At the HSE06 on r2SCAN geometries level, a Ga atom (bonded to 5 O; 2.64 Å from the defect) at interstitial H (charge -1; as a hydroxyl; nearest metals Zn at 2.4 Å, Ga at 2.6 Å, In at 2.7 Å, In at 2.8 Å and Ga at 3.0 Å) in amorphous mixed oxide of indium, gallium and zinc in the atomic proportions 2:3:1 (remark: such values missed their lab check; a learned potential made the glass; it may ionize in a larger cell; metals trap two of the electrons, and in HSE06 such forms are almost never as stable as charge +1; the sign means little, as η is near 1) shows a ⁷¹Ga quadrupolar coupling constant C_Q of -11.3 MHz.